Calculated properties

Formula & Symmetry & System & Theory & Remark & Result \\
\hline
ZrTaAg & P4/nmm & - & HSE06 & - & formation energy 0.0 eV per atom \\
MnPd2PtO6 & Cmmm & - & AM05 & - & magnetic moment per atom 0.4 μB/atom \\
ScBiO$_4$ & P2/c & - & HSE06 & - & calculated band gap 2.6 eV \\
Mg$_4$RhAu & P4/mmm & cell parameters taken from Mg$_4$RhCu & HSE06 & - & density of states N(E) averaged over approximately E$_F$ ± 0.2 eV 0.238 states/eV per atom \\
InGa$_2$B$_2$As$_5$ & R3m & pressure: 6 GPa & PET-OMat-S (machine-learned potential) & - & cell volume per atom 19 Å³/atom \\
orthorhombic PtSi & Pnma & +2% uniaxial strain along [001] & PBEsol & without LO-TO splitting & highest optical phonon frequency at Γ 401 cm-1 \\
CsPbCl$_3$ & R-3c & cell parameters taken from CsPbBr$_3$ & PBEsol & - & calculated band gap 2.3 eV \\
HfMn$_2$O$_6$ & P-31m & - & LDA (VWN) & not the ground state & magnetic moment per atom 0.7 μB/atom \\
Ca$_4$Mg$_2$BiAsSb$_2$ & Pm & - & HSE06 & - & electron effective mass 0.30 m_e \\
Zn$_2$HfTiN$_4$ & P2/m & - & r²SCAN & - & maximum zone-centre vibrational frequency of the computational cell 692.0 cm-1 \\
LiIrSe2 & R-3m & - & PBEsol & - & K$_0$ 61 GPa \\
Hg3SSeTe & P3m1 & - & Stillinger-Weber (force field) & - & cell volume per atom 29 Å³/atom \\
Hf$_2$TeSe$_3$ & Cm & - & rVV10 & - & cell volume per atom 27 Å³/atom \\
NiRh2 & Immm & - & MACE-MPA-0 (machine-learned potential) & - & cell volume per atom 13 Å³/atom \\
Ba$_2$MgP$_2$ & Cmc2$_1$ & - & r2SCAN+D4 & - & cell volume per atom 30 Å³/atom \\
bct Si & I4/mmm & pressure: 4 GPa & PBEsol & - & wavenumber of the lowest-lying optical phonon at the Brillouin zone centre (negative if imaginary) 118.0 cm-1 \\
HfFeIrZn & F-43m & - & r²SCAN & doubtful: the run may have ended in a false, metastable or unconverged electronic or spin state & magnetic moment per atom 0.5 μB/atom \\
RbLaF4 & P4/mmm & - & r²SCAN & - & electron effective mass 3.23 m_e \\
SiO$_2$ & Ama2 & - & rigid-ion Morse (force field) & doubtful & maximum zone-centre vibrational frequency of the computational cell 1134 cm-1 \\
ScZrRuCo & P4mm & +2.4% biaxial strain in the (100) plane & PET-OMat-S (machine-learned potential) & - & wavenumber of the lowest-lying optical phonon at the Brillouin zone centre (negative if imaginary) 112.8 cm-1 \\
SrAgIn$_2$Sn & I4mm & - & r²SCAN & - & phonon resistivity ρ$_{ph}$ perpendicular to c at T = 300 K 11.67 μΩ-cm; ρ$_c$ (phonon-limited, 300 K) 65.51 μΩ-cm; electron-phonon coupling strength λ 0.237; mean free path l$_e$ of conduction electrons at 300 K 19.59 nm \\
Ag$_5$Cu & P-3m1 & - & HSE06 & - & formation energy 0.0 eV per atom \\
BaNb$_2$O$_6$ & C2/m & - & HISS+SOC & - & wavenumber of the lowest-lying optical phonon at the Brillouin zone centre (negative if imaginary) 90.28 cm-1 \\
BeCdHg$_2$Te$_4$ & I-4 & - & GAM & - & formation energy -0.1 eV per atom \\
Ca$_4$OS$_3$ & Pmn2$_1$ & - & HSE06 & - & cell volume per atom 25 Å³/atom \\
Y$_3$AuZn$_2$ & P4/mmm & - & HSE06 & - & wavenumber of the lowest-lying optical phonon at the Brillouin zone centre (negative if imaginary) 64.50 cm-1 \\
BaPdGe$_3$ & Fmm2 & - & LDA & - & cell volume per atom 21 Å³/atom \\
MgHg4S4Se & R3m & - & TPSSh & - & calculated lowest direct bandgap 0.592 eV \\
InBN$_2$ & P-4m2 & pressure: 4.5 GPa & r2SCAN+SOC & - & calculated band gap 1.2 eV \\
Li$_2$Ba$_2$ZrS$_5$ & C2/m & +1% equibiaxial strain in (001) & r2SCAN+D3(BJ) & - & calculated band gap 1.3 eV \\
ZnHfN2 & I-42d & - & r²SCAN & - & density 8.407 g/cm³; average nearest-neighbor distance ⟨d$_{NN}$⟩ 2.053 angstrom; a 4.700 angstrom; cell length c 9.724 angstrom; mean distance between the hafnium site and the 4 closest atoms 2.047 angstrom \\
CdZn$_3$Se$_3$Te & P3m1 & -0.75% axial strain in the [11-20] direction & r²SCAN & - & calculated band gap 0.3 eV \\